According to DFT-LDA, Pb substituting for Sb in CaFe4Sb12 (Im-3) (1 in 24) has a density of states within about 0.4 eV of the Fermi energy of 0.796 states/eV per atom, a spin polarization P close to the Fermi level of -31.62 %, a total spin magnetic moment of the cell of 4.091 μB and a largest local spin magnetic moment μ_spin of 0.576 μB.
At the r²SCAN+rVV10 level, Sc substituting for Cr in MgCrO3 (R-3) (1 in 8) shows a density of states within about 0.4 eV of the Fermi energy of 0.340 states/eV per atom, a spin polarization P close to the Fermi level of 100 %, a total spin magnetic moment of the cell of 13 μB and a largest local spin magnetic moment μ_spin of 1.871 μB.
According to HSE06 hybrid DFT, a substitutional W impurity at the Hf site in Ca2HfIr3 (P6_3/mmc, No. 194) (16.7% W) has a density of states within about 0.4 eV of the Fermi energy of 0.458 states/eV per atom.
At the DFT (PBEsol) level, a substitutional Ti impurity at the Mn site in purpurite (MnPO4) (12.5% Ti) (remark: not the ground state) shows a density of states within about 0.4 eV of the Fermi energy of 0.097 states/eV per atom, a spin polarization P close to the Fermi level of 99.47 %, a total spin magnetic moment of the cell of 29 μB and a largest local spin magnetic moment μ_spin of 3.526 μB.
At the r2SCAN meta-GGA level, Hf5Ir3 (P6_3/mcm, No. 193) shows a density of states within about 0.4 eV of the Fermi energy of 0.824 states/eV per atom.
At the r2SCAN meta-GGA level, In substituting for Au (12-fold site) in Au5SiSb (P4/mmm) (1 in 20) shows a density of states within about 0.4 eV of the Fermi energy of 0.272 states/eV per atom.
At the r²SCAN+D3(BJ) level, As substituting for S (site 6 of 7) in W2V2S7Se (P3m1) (1 in 21) shows a density of states within about 0.4 eV of the Fermi energy of 0.239 states/eV per atom, a spin polarization P close to the Fermi level of 7.76 %, a total spin magnetic moment of the cell of 5.049 μB and a largest local spin magnetic moment μ_spin of 1.072 μB.
According to HSE06 hybrid DFT, a substitutional vanadium impurity at the Mo site in IrMoO5 (Amm2, No. 38) (1 in 4) (remark: doubtful: the average over energy may be far from the value at the Fermi level itself, and can even change the other way) has a density of states within about 0.4 eV of the Fermi energy of 0.186 states/eV per atom.
According to vdW-DF3-opt1, CaLa3Te4 (Cmmm, No. 65) has a density of states within about 0.4 eV of the Fermi energy of 0.589 states/eV per atom.
At the r2SCAN meta-GGA level, Pd substituting for Rh in Hf2RhNiCu2Al2 (P-4m2) (1 in 4) shows a density of states within about 0.4 eV of the Fermi energy of 0.461 states/eV per atom.
According to DFT (PBEsol), a substitutional Pd impurity at the Ni site (site 3 of 3) in Pt6Ni5P (Immm, No. 71) (10% Pd) has a density of states within about 0.4 eV of the Fermi energy of 1.286 states/eV per atom, a spin polarization P close to the Fermi level of -37.22 %, a total spin magnetic moment of the cell of 7.488 μB and a largest local spin magnetic moment μ_spin of 0.712 μB.
At the HSE06 hybrid DFT level, Hf substituting for Y in MgYSc4 (P4/mmm) (1 in 4) shows a density of states within about 0.4 eV of the Fermi energy of 1.127 states/eV per atom.